At the r2SCAN + dilute-defect thermodynamics level, a Ni self-interstitial (Ni_i) in Ni5Al3 (space group Cmmm, no. 65) (near-⟨010⟩ Ni-Ni dumbbell on the Ni sublattice, a axis shorter than b) (remark: not checked against measurements) shows an Arrhenius formation energy at 300 °C at exact stoichiometry of 3.80 eV, an E_f^eff (300 °C, 0.2 at.% excess Al) of 3.96 eV and an E_f^eff (300 °C, 0.2 at.% excess Ni) of 3.63 eV.
According to r2SCAN with HSE06 band edges + a polaron self-interaction correction, a Gd substitutional on Si (Gd_Si) in α-quartz silicon(IV) oxide (space group P3221, no. 154) (optimal growth conditions for doping, Gd at -8.32 eV and Si at -6.86 eV on a chemical-potential scale where the pure elements are 0) (remark: not converged with the cell's size; the guest's 4f shell is frozen; not checked against measurements) has a formation energy (charge 0, Fermi level at VBM) of 4.03 eV.